First-principles data

At the PBE0-D3(BJ)//ωB97X-D3(BJ) level, the gas-phase dissociation ZnO → Zn + O (remark: not checked against measurements; the neutral has a lower form) shows a BDE at 0 K of 1.20 eV.
According to DFT-r2SCAN, an O atom (bonded to 3 Ga; 2.86 Å from the defect) at an O vacancy (charge +2; the missing O was bonded to 1 In and 2 Ga; nearest metals In at 2.2 Å, Ga at 3.0 Å, Ga at 3.0 Å, Zn at 3.1 Å and Ga at 3.4 Å) in amorphous phase of In-Ga-Zn-O with 1:1:2 cation stoichiometry (remark: not checked against measurements; a learned potential made the glass; without the cell's charged background, about 0.2 eV higher per unit of positive charge; with the core hole its sign may differ) has an O 1s binding energy shift in the initial-state approximation, relative to the O mean in the pristine film of 1.01 eV and an initial-state O 1s core-level binding energy shift relative to the same atom in the defect-free structure of 0.40 eV.
According to RPBE ΔSCF on r²SCAN+rVV10 geometries, a Cl atom (bonded to Si, and to Ti of the surface; Cl-Si 2.17 Å, Cl-surface Ti 2.64 Å) of intact adsorbed Si2Cl6 on bare TiSi2 (001) substrate (C54 phase) (θ = 0.64 nm⁻²) (remark: not checked against measurements; the thin slab distorts; the surface is metastable, as it has a lower form; partly dissociated, with a bond stretched by over 18%; at best metastable, as a reacted form is lower; a bond of the surface opens) has a Cl 2p3/2 binding energy shift relative to Cl bonded to Si in gas-phase Si2Cl6 (work function of the adsorbate-free surface added) of -2.81 eV.
According to r²SCAN + Boltzmann transport with a constant mean free path, GaNiLa [P21/c, monoclinic] (r²SCAN geometry, a < b < c setting) (remark: this method missed its lab check; the bands' parts of the mean Hall coefficient nearly cancel, so unequal scattering could change even its sign) has an ordinary Hall coefficient R_0 in the weak-field limit at 295 K, averaged over directions (negative for electron-like carriers) of 0.609 ×10⁻¹⁰ m³/C.
According to r²SCAN+rVV10//rev-vdW-DF2, AlH2* → AlH* + H* on Al/Sc-terminated Al3Sc(111) (remark: this method puts whole depositions too far uphill) has a ΔE_rxn (species adsorbed separately) of -0.22 eV.
At the optB88-vdW//rev-vdW-DF2 level, AlH2(N(CH3)3) surface species on Al-terminated RuAl(100) (remark: the same calculation in rev-vdW-DF2 missed its lab check) shows a formation energy w.r.t. Al(s) + CH4(g) + NH3(g) + H2(g) of 1.19 eV.
At the DD-PBE0 on HSE06 geometries level, a substitutional Rh dopant in silicon-I (charge 0, spin 1/2, about C3v symmetry, nucleus: Rh with 4 Si at 2.30 to 2.34 Å, part of the defect, 2.34 Å from the atom with the most spin) (remark: transition-metal guests' couplings missed their lab check; sensitive to the k-mesh; the orbital term is left out, and may be large) shows an isotropic ¹⁰³Rh hyperfine coupling a of -0.83 MHz and an axial ¹⁰³Rh hyperfine coupling b (A∥ = a + 2b) of -16.2 MHz.
At the rev-vdW-DF2 level, Ti(C2H5)Br3 adsorbed on Al-terminated Al3Ti(110) shows an intra-adsorbate Ti–H bond length of 2.09 Å and a C-C bond length of the adsorbed species of 1.54 Å.
At the r²SCAN+rVV10 level, SiMe3Cl adsorbed on bare monoclinic WO3(001) (undissociated, 0.92 molecules/nm²) shows an energy cost of deforming the surface to its adsorbed geometry of 0.12 eV, an adsorbate distortion energy of 0.07 eV, an interaction energy of the deformed adsorbate and surface of -0.99 eV and an E_c^nl contribution to E_ads of -0.44 eV.
At the PBEsol ΔSCF on r²SCAN+rVV10 geometries level, a C atom (in C2H6Al; bonded to 3 H and Al, and to Hf of the surface) of reacted AlMe3 (split into C2H6Al (on Hf and O) and CH3 (on Hf)) on clean (001) face of HfO2 in the monoclinic phase (θ = 0.95 nm⁻²) (remark: its lab check passed, but had no case like this; the surface is metastable, as it has a lower form; other products may be lower) shows a C 1s BE (vs. E_vac of the adsorbate-free surface, one-point calibration to experiment) of 289.19 eV.
At the B2GP-PLYP-D3(BJ)//ωB97X-D3(BJ) level, fragmentation of a free CrF molecule into the Cr⁻ anion and atomic fluorine upon electron capture (remark: not checked against measurements) shows a thermochemical threshold at 0 K of 4.36 eV.
According to scalar-relativistic PBE0, an isolated neutral Xe–Tl atom pair (lowest-lying state found, measured from the free-atom dissociation limit) (remark: not checked against measurements; lacks spin-orbit coupling, which matters here) has an interaction energy at a separation of 2 Å of 9.623 eV, an interaction energy at a separation of 2.2 Å of 5.020 eV, an interaction energy at a separation of 2.4 Å of 2.598 eV, an interaction energy at a separation of 2.6 Å of 1.310 eV, an interaction energy at a separation of 2.8 Å of 0.628 eV and an interaction energy at a separation of 3 Å of 0.275 eV.
At the r²SCAN+rVV10 level, Ni(111) slab, initially bare, with Cl surface coverage of 6.4 atoms per square nanometre (in-plane supercell area: 0.62 nm2) shows a Q_Bader (mean, before modification) of surface Ni that ends up bonded to 1 added Cl of -0.04 e, a mean Bader charge of surface Ni bonded to 1 added Cl, after modification of 0.15 e, an average initial length of the Ni–Ni back bonds left unbroken by the modification, for surface Ni atoms that bond to 1 added Cl of 2.446 Å and a mean bond distance from surface Ni carrying 1 added Cl to its back-bonded Ni neighbors, intact bonds, after modification of 2.446 Å.
At the HSE06-D3//r²SCAN+rVV10 level, Mg(EtCp)2 adsorbed on α-cristobalite SiO2(101) with 4.9 single silanols per nm² (undissociated, 0.61 molecules/nm²) (remark: the same calculation in r2SCAN+rVV10 missed its lab check) shows an E_ad (negative values indicate attraction to the surface) of -0.99 eV.
At the rev-vdW-DF2 level, Mo3Si(110)-Si surface carrying an atomic I adlayer (periodic surface cell of 1.35 square nanometres) (remark: not checked against measurements) shows an average formation energy per adsorbed species at 7.4 per square nanometre, relative to I2 in the gas phase of -1.28 eV.
At the r²SCAN+rVV10 level, one Pt atom on free-standing monolayer 1H-MoS2 with one S vacancy in the upper face, at 2% biaxial tension (where it lands from above) (remark: this method missed its lab check) shows a height relative to the layer mid-plane (negative below) of 1.74 Å.